Ga$_{2}$SeTe$_{2}$ (No. 44) by LDA => ΔH$_{f}$ -0.35 eV atom⁻¹
WAg2Ni (Pmmm) by PET-OMat-S (machine-learned potential) => ΔH$_{f}$ 0.58 eV atom⁻¹
Ge$_{3}$N$_{8}$Si$_{2}$Sn (No. 166) by PET-OMat-S (machine-learned potential) => ΔH$_{f}$ -0.16 eV atom⁻¹
AlGeP (No. 160) by SCAN+rVV10 => ΔH$_{f}$ -0.42 eV atom⁻¹
B$_{2}$TaTi (No. 38) by r2SCAN+rVV10 => ΔH$_{f}$ -0.93 eV atom⁻¹
GeHg$_{2}$Te$_{4}$ (No. 121) by rev-vdW-DF2 => ΔH$_{f}$ -0.05 eV atom⁻¹
AuGe$_{2}$Zr (No. 129) by r²SCAN => ΔH$_{f}$ -0.43 eV atom⁻¹
HgSe$_{6}$Zn$_{5}$ (No. 156) by r²SCAN => ΔH$_{f}$ -0.73 eV atom⁻¹
AsCsZn (No. 187) by GGA-PBEsol => ΔH$_{f}$ -0.42 eV atom⁻¹
HfMnRhRu (No. 216) by SCAN (remark: doubtful: it includes the strain energy of another functional's geometry) => ΔH$_{f}$ -0.67 eV atom⁻¹
Al$_{2}$In$_{3}$Zr$_{3}$ (No. 189) by SevenNet-l3i5 (machine-learned potential) (remark: doubtful: it relaxed to a cell whose proportions differ from the given one's by over 8%) => ΔH$_{f}$ -0.34 eV atom⁻¹
BiIn$_{2}$ (No. 194) by TM => ΔH$_{f}$ -0.01 eV atom⁻¹
CdSc$_{2}$Zr$_{2}$ (No. 139) by GGA-PBEsol => ΔH$_{f}$ -0.14 eV atom⁻¹
CuSiY (No. 187) by SevenNet-l3i5 (machine-learned potential) => ΔH$_{f}$ -0.65 eV atom⁻¹
antiperovskite CCo$_{3}$Zn by r²SCAN (remark: doubtful) => ΔH$_{f}$ 0.07 eV atom⁻¹
HfS$_{3}$Te$_{3}$Zr$_{2}$ (No. 8) by LDA (remark: doubtful: it includes the strain energy of another functional's geometry) => ΔH$_{f}$ -1.25 eV atom⁻¹
Mg$_{6}$S$_{2}$SeTe$_{3}$ (No. 8) by GGA-PBEsol => ΔH$_{f}$ -1.04 eV atom⁻¹
CoFe$_{2}$Rh$_{6}$Zr$_{3}$ (No. 12) by LDA (remark: not the ground state; doubtful: it includes the strain energy of another functional's geometry) => ΔH$_{f}$ -0.48 eV atom⁻¹
Hg$_{7}$S$_{2}$Se$_{2}$Te$_{3}$ (No. 12) by MACE-MPA-0 (machine-learned potential) => ΔH$_{f}$ -0.03 eV atom⁻¹
HfMnRu2 (P4/mmm) by MACE-MPA-0 (machine-learned potential) => ΔH$_{f}$ -0.39 eV atom⁻¹
MoS$_{8}$W$_{2}$Zr (No. 156) by rVV10 => ΔH$_{f}$ -1.00 eV atom⁻¹
CsO$_{8}$RbSe$_{2}$Sr (No. 160) by WC => ΔH$_{f}$ -1.42 eV atom⁻¹
Y2HfC3 (I4/mmm) by r²SCAN => ΔH$_{f}$ -0.42 eV atom⁻¹
AuGeO$_{5}$Ta (No. 15) by r²SCAN => ΔH$_{f}$ -1.85 eV atom⁻¹
Pb$_{2}$SeSn$_{2}$Te$_{3}$ (No. 160) by MS-PBEl (remark: doubtful: it includes the strain energy of another functional's geometry) => ΔH$_{f}$ -0.33 eV atom⁻¹
Ta2Al3Co3 (C222) by PET-OMat-S (machine-learned potential) => ΔH$_{f}$ -0.17 eV atom⁻¹
MoTe$_{6}$TiZr (No. 146) by SevenNet-0 (machine-learned potential) (remark: doubtful: it includes the strain energy of another functional's geometry) => ΔH$_{f}$ -0.63 eV atom⁻¹
AuRh$_{2}$Ti$_{3}$ (No. 123) by vdW-DF-cx (remark: doubtful: it includes the strain energy of another functional's geometry) => ΔH$_{f}$ -0.64 eV atom⁻¹
Ir$_{2}$Nb$_{3}$V$_{3}$ (No. 155) by r²SCAN => ΔH$_{f}$ -0.48 eV atom⁻¹
Ag$_{4}$Cl$_{3}$I (No. 221) by PET-OMAD-S (machine-learned potential) => ΔH$_{f}$ -0.36 eV atom⁻¹
Ge2SSeTe2 (P3m1) by vdW-DF-cx => ΔH$_{f}$ -0.09 eV atom⁻¹
AsLaZn (No. 194) by optB88-vdW => ΔH$_{f}$ -0.83 eV atom⁻¹